Simulation summary

HSE06 predicts that the complex formed by a substitutional F impurity at the O site and a vacant Sn site (F_O–Va_Sn) in rutile SnO2 [No. 136] (charge -2, spin 1/2, about C1 symmetry, nucleus: Sn with 6 O at 2.06 to 2.08 Å, 3.57 Å from the atom with the most spin) (remark: the isotropic part lacks core polarization) has an isotropic ¹¹⁹Sn hyperfine coupling constant A_iso of 23.8 MHz and an axial component b of the tin-119 hyperfine tensor (A∥ = A_iso + 2b) of -0.86 MHz.